Computed values

With r2SCAN+U+rVV10, we obtain for K2WBr4Cl2 in C2/m, monoclinic a field gradient Vzz (Br) of 25.7 ×10²¹ V/m², a field gradient's asymmetry (Br) of 0.08, a quadrupole coupling size (Br) of 191 MHz, a highest NQR line (Br) of 95.8 MHz, a field gradient Vzz (Cl) of 10.9 ×10²¹ V/m² and a field gradient's asymmetry (Cl) of 0.51.